crystal; space group; method; energy at which direct absorption first reaches 1 per micrometre [eV]; calculated offset of the absorption onset above the band gap [eV]; energy at which direct absorption first reaches 10 per micrometre [eV]; α_dir(589 nm) [per μm]; ideal solar cell efficiency for a 0.5 μm thick absorber with direct absorption only [%]
O4 Sc1 V1; P2/c, No. 13; r²SCAN shifted to the HSE06 gap; 3.55; 0.17; 4.01; 0.00; 1.0
Ba1 O8 Te1 Ti2; C2/m, No. 12; r²SCAN shifted to the HSE06 gap; 5.16; 0.23; 6.09; 0.00; 0.0
PbTiO3; R-3; r²SCAN shifted to the HSE06 gap; 3.82; 0.67; 4.44; 0.00; 0.2
Bi2 Na1 O6 Sb1; R3, No. 146; r²SCAN shifted to the HSE06 gap; 4.44; 0.09; 4.45; 0.00; 0.0